Calculated properties

Formula, Space group, Method, Remark, Result, experimental value
YRu, P6_3/mmc, DFT-r2SCAN, -, interband ε2 (0.5 eV) 7.4; interband ε2 (0.75 eV) 9.8; interband ε2 (1 eV) 12; interband ε2 (1.25 eV) 12; interband ε2 (1.5 eV) 9.7; interband ε2 (2 eV) 21, -
CuSnO(AsO4), C2/c, DFT-r2SCAN, -, volume 13 Å³/atom, -
HfV6Ga6, Immm, DFT-r2SCAN, -, mean Bader charge (Hf) 1.45 e; mean Bader charge (V) 0.53 e; mean Bader charge (Ga) -0.77 e, -
CuInVO5, P21/c, DFT-r2SCAN, -, calculated least direct gap 1.22 eV, -
C14H10F2N2O2, P2_1/c, r²SCAN+rVV10, -, "electrons per atom (filled shells, C 2p) 2.7; band centre from the valence band top (filled shells, C 2p) -5.05 eV; electrons per atom (filled shells, H 1s) 0.7; band centre from the valence band top (filled shells, H 1s) -6.27 eV; electrons per atom (filled shells, O 2p) 4.7; band centre from the valence band top (filled shells, O 2p) -3.14 eV", -
Hf2ON2, P1, DFT-r2SCAN, -, electron mass (at 21° from [101]) 0.63 m_e; electron mass (at 12° from the normal to the ac plane) 0.66 m_e; electron mass (at 19° from c) 0.70 m_e, -
Lu2Ni2In, Cmmm, DFT-r2SCAN, -, interband ε2 (3 eV) 11; interband ε2 (5 eV) 7.2, -
Ca2IrPtZn, Imm2, DFT-r2SCAN, -, elastic constant (C11) 153 GPa; elastic constant (C12) 49.6 GPa; elastic constant (C13) 93.2 GPa; elastic constant (C22) 132 GPa; elastic constant (C23) 49.7 GPa; elastic constant (C33) 179 GPa, -
C26H42Si2, P-1, r²SCAN+rVV10, -, energy above hull 172 meV/atom; cohesive energy 4.44 eV/atom; density 1.08 g/cm³, -
LaNiPdAl, P6_3mc, DFT-r2SCAN, -, mean Bader basin volume (La) 22.8 Å³; mean Bader basin volume (Ni) 19.9 Å³; mean Bader basin volume (Pd) 25.0 Å³; mean Bader basin volume (Al) 11.3 Å³, -
YCoGe, Pnma, DFT-r2SCAN, "metallic, and in good metals electrons carry most of the heat", bulk over shear modulus 1.42; longitudinal sound speed 5.16 km/s; transverse sound speed 3.11 km/s; mean sound speed 3.44 km/s; Debye temperature 392 K; minimum lattice thermal conductivity 0.93 W/(m K), -
La10Sn3Bi3, P-62m, DFT-r2SCAN, -, states at the Fermi level per eV per atom of its element (La 5d) 0.76; states at the Fermi level per eV per atom of its element (La 4f) 0.064; states at the Fermi level per eV per atom of its element (Sn 5s) 0.007; states at the Fermi level per eV per atom of its element (Sn 5p) 0.11; states at the Fermi level per eV per atom of its element (Bi 6s) 0.008; states at the Fermi level per eV per atom of its element (Bi 6p) 0.076, -
BiInWO6, P-31c, DFT-r2SCAN, -, nearest neighbours (W–O) 1.93 Å; nearest neighbours (In–O) 2.15 Å; nearest neighbours (Bi–O) 2.38 Å, -
Ba2Ca5, R-3m, DFT-r2SCAN, -, bulk modulus 14 GPa, -
Rb3CrCl6, R-3c, r²SCAN+U+rVV10, -, formation energy -2.0 eV/atom, -
Sc8Ag2Zn, C2/m, DFT-r2SCAN, -, field gradient Vzz (Ag) -9.87 ×10²¹ V/m²; field gradient's asymmetry (Ag) 0.43; field gradient Vzz (Zn) -0.84 ×10²¹ V/m²; field gradient's asymmetry (Zn) 0.69; quadrupole coupling size (Zn) 2.48 MHz; highest NQR line (Zn) 0.690 MHz, -
Tb2ZrS5, Pnma, DFT-r2SCAN, -, nearest neighbours (Zr–S) 2.52 Å; nearest neighbours (Tb–S) 2.82 Å, -
Y2Co17, P6_3/mmc, DFT-r2SCAN, -, magnetisation 1.39 T; spin polarisation at Fermi level -67 %, "saturation magnetisation 1.27 T (Th2Ni17 type, 298 K)"
Sr3AlTi2O9, P-3m1, DFT-r2SCAN, -, formation energy -3.3 eV/atom, -
Cu2Si, C2/m, DFT-r2SCAN, -, mean Bader charge (Cu) -0.03 e; mean Bader charge (Si) 0.06 e, -
CuPuZrS4, Imma, DFT-r2SCAN, -, nearest neighbours (Cu–S) 2.32 Å; nearest neighbours (Zr–S) 2.56 Å; nearest neighbours (Pu–S) 2.74 Å, -
Li3Tl3PdO8, R-3m, r²SCAN with spin–orbit coupling, -, valence split off energy 0.087 eV; valence spin splitting 0.00 meV; valence spin splitting coefficient α 0.00 eV Å; conduction spin splitting 0.00 meV; conduction spin splitting coefficient α 0.00 eV Å, -
KAgPd2F8, P2/m, DFT-r2SCAN, -, "electrons per atom (filled shells, F 2p) 5.6; band centre from the valence band top (filled shells, F 2p) -3.88 eV", -
C13SbN2H11Br2, Cm, r²SCAN+rVV10 shifted to the HSE06 gap, -, refractive index at 589 nm (at 47° from a) 1.69; refractive index at 589 nm (at 38° from c) 2.14; refractive index at 589 nm (along b) 2.37, -
Sn2Sb2Te5, P-3m1, r²SCAN+rVV10, -, "electrons per atom (filled shells, Sn 5s) 1.8; band centre from the Fermi level (filled shells, Sn 5s) -6.53 eV; electrons per atom (filled shells, Sn 5p) 2.1; electrons per atom (filled shells, Sb 5s) 1.9; band centre from the Fermi level (filled shells, Sb 5s) -9.42 eV; electrons per atom (filled shells, Sb 5p) 2.8", -
BaCa4Mg5, P4/mmm, DFT-r2SCAN, -, field gradient Vzz (Ba) -8.09 ×10²¹ V/m²; field gradient's asymmetry (Ba) 0.00; quadrupole coupling size (Ba) 46.2 MHz; highest NQR line (Ba) 23.1 MHz, -
YPuAs2, R-3m, DFT-r2SCAN, -, plasma frequency 1.50 eV; rms Fermi velocity 5.13 ×10⁵ m/s; resistivity times mean free path 115 ×10⁻¹⁶ Ω m²; lowest plasma frequency 1.45 eV; highest plasma frequency 1.53 eV; resistivity times mean free path along best axis 112 ×10⁻¹⁶ Ω m², -
Cu2Au4Ga, I4/mmm, DFT-r2SCAN, -, mean Bader basin volume (Cu) 11.3 Å³; mean Bader basin volume (Au) 20.4 Å³; mean Bader basin volume (Ga) 11.3 Å³, -
RbRhVCl6, P312, r²SCAN+U+rVV10, -, calculated least direct gap 1.12 eV, -
Fe2Pd9Zn, P4/mmm, DFT-r2SCAN, -, nearest neighbours (Fe–Pd) 2.68 Å; nearest neighbours (Pd–Pd) 2.72 Å; nearest neighbours (Pd–Zn) 2.73 Å, -
NaCo2F5, Cmcm, r²SCAN+U, -, quadrupole coupling size (Co) 78.8 MHz; highest NQR line (Co) 16.1 MHz, -
HfNiCu, Cmmm, DFT-r2SCAN, -, plasma frequency 4.13 eV; rms Fermi velocity 5.24 ×10⁵ m/s; resistivity times mean free path 16.0 ×10⁻¹⁶ Ω m²; lowest plasma frequency 3.53 eV; highest plasma frequency 4.51 eV; resistivity times mean free path along best axis 14.5 ×10⁻¹⁶ Ω m², -